First-principles data

| crystal | space group | system | experiment | theory | remark | result |
|---|---|---|---|---|---|---|
| HfS₃ | No. 11 | +1% strain along the [010] axis, no transverse cell relaxation | unstrained HfS3 (ZrSe3 type, P21/m): optical gap = 1.95 eV (diffuse reflectance spectroscopy) | SCAN0 | - | computed energy band gap 2.91 eV |
| Cs₂NbBr₄I₂ | No. 139 | - | - | SevenNet-l3i5 (machine-learned potential) | - | heat of formation -1.34 eV/atom |
| LuAgMo₂O₈ | No. 164 | - | LuAgMo2O8 (scheelite-type, I41/a): band gap = 3.08 eV | DFT-HSE06 | - | computed energy band gap 5.06 eV |
| A15 Nb₃Ge | - | (111) in-plane biaxial strain of -1.5% | - | PET-MAD-S 1.6 (machine-learned potential) | - | E(ε) − E(0) 5.538 meV per atom; mean biaxial stress (tension positive) -3.475 GPa |
| Sr2Cu2O5 | Pbam | -2% uniaxial strain along [001] | - | mBEEF | - | computed energy band gap 0.00 eV |
| Zr₂PdMn₃Al₂ | No. 156 | (101̄0) in-plane biaxial strain of -1.6% | - | DFT-r2SCAN | doubtful | E(ε) − E(0) 5.708 meV per atom; mean biaxial stress (tension positive) -3.306 GPa |
| KNaPH | No. 156 | uniaxially strained by -1.5% along [112̄0] | - | DFT-r2SCAN | - | computed energy band gap 1.56 eV |
| Ag₃LaAs₂ | No. 164 | - | - | GW (G0W0 from HSE06) | - | computed energy band gap 0.19 eV |
| Zn₃As₂ | No. 167 | - | - | DFT (LDA) | - | density of states N(E) averaged over approximately E_F ± 0.2 eV 0.051 states/eV per atom |
| GeBi2Se2Te2 | R-3m | - | - | DFT (LDA) | - | average volume per atom 27.2 Å^3/atom |
| YZrNO₂ | No. 24 | at 4 gigapascals | - | DFT-r2SCAN | - | average volume per atom 13.1 Å^3/atom |
| Cs₂NiH₅ | No. 123 | - | - | DFT-PBEsol | - | heat of formation -0.19 eV/atom |
| AuGaSTe | No. 160 | using the InGaSTe cell parameters | - | r2SCAN+rVV10 | - | computed energy band gap 0.00 eV |
| UPdAs₂ | No. 129 | - | - | HSE12s | - | computed energy band gap 0.00 eV |
| Nb4Se3S5 | P3m1 | - | - | DFT-r2SCAN | doubtful: it includes the strain energy of another functional's geometry | relative energy taking the Cm atomic ordering with 58% unlike-species pairs as zero 1.963 meV per atom |
| Mn₅HgS₄Se₂ | No. 156 | - | - | DFT-PBEsol | - | average volume per atom 23.0 Å^3/atom |
| ZrNb5C4 | P3m1 | - | - | DFT-PBEsol | - | heat of formation -0.48 eV/atom |
| MoTiSSe3 | Pm | - | - | TM | doubtful: it includes the strain energy of another functional's geometry | heat of formation -0.87 eV/atom |
| NbZrInAl | No. 99 | - | - | DFT-r2SCAN | doubtful | avg. Fermi velocity v_F 4.292 10⁵ m/s |
| SiH3BrClF | Pnma | - | - | rVV10 | - | heat of formation -0.63 eV/atom |
| ScHfP₂ | No. 123 | - | - | DFT-PBEsol | - | density of states N(E) averaged over approximately E_F ± 0.2 eV 0.315 states/eV per atom; avg. Fermi velocity v_F 7.632 10⁵ m/s |
| TiRh₄Zn₂Ge | No. 123 | ordered, space group P4/mmm, 33% unlike pairs | - | DFT-HSE06 | doubtful: it includes the strain energy of another functional's geometry | relative energy taking the P4/mmm atomic ordering with 100% unlike-species pairs as zero -25.98 meV per atom |
| ZrWCrC | No. 187 | - | - | DFT-PBEsol | - | lattice parameter a 2.931 Å; c lattice constant 14.38 Å; density 10.53 g/cm³; average nearest-neighbour interatomic distance 2.249 Å |
| Mn2CoPt2Cu3 | Amm2 | - | - | DFT-PBEsol | - | magnetic moment 1.10 μ_B/atom |
| MgCuO2 | I4mm | - | - | HSE06+D3(BJ) | doubtful | average volume per atom 12.6 Å^3/atom |
| VMnCoNi | No. 47 | - | - | DFT-PBEsol | doubtful; without LO-TO splitting | maximum zone-center phonon frequency (no LO-TO splitting) 300 cm⁻¹ |
| Pt₂ZnPb₂ | No. 164 | using the Pt₂ZnGa₂ cell parameters | - | HISS+SOC | - | computed energy band gap 0.00 eV |
| Pb₂GeSiP₄ | No. 82 | - | - | SCAN+rVV10 | - | average volume per atom 22.9 Å^3/atom |
| Fr₃KBr₄ | No. 65 | uniaxially strained by +1.5% along [010] | - | DFT-HSE06 | doubtful | hole effective mass (harmonic mean over directions) 1.387 m_0 |
| hexagonal CrSi₂ | - | uniaxially strained by +0.5% along [0001] | - | DFT-r2SCAN | - | strain averaged over the two transverse directions -0.107 % |
| CsNa₂As | No. 225 | - | - | MACE-MPA-0 (machine-learned potential) | - | heat of formation -0.28 eV/atom |
| Re₂MoTe₆ | No. 12 | - | - | vdW-DF2 | - | density of states N(E) averaged over approximately E_F ± 0.2 eV 0.969 states/eV per atom |